Calculated properties

Q: What does DFT (LDA) give for Sb_Se (next to 3 Zr) in ZrPtSe₂Te₂ in No. 156 (1 in 8)?
A: The DOS within ~0.4 eV of EF is 0.251 states/eV per atom.

Task: estimate the revTPSS result for Hf substituting for V in Ta2VRu5 in Pbam (1 in 4) (remark: doubtful: it includes the strain energy of another functional's geometry).
Answer: substitution energy -0.2 eV

Task: estimate the DFT-r2SCAN result for Mg substituting for Zn (6-fold site) in SrZn2 in P63/mmc (1 in 24).
Answer: a 5.896 Å, c-axis length 9.002 Å, average bond length at the dopant site (6 nearest neighbors) 2.806 Å and relative change in volume per atom 1.565 %

Task: estimate the DFT-PBEsol result for a (010) thin film of HfCo₆Zn₅ (about 12 Å thick ({110} on the underlying cubic axes), with Li for the outermost Zn) (remark: doubtful).
Answer: net magnetization 0.3 μB/atom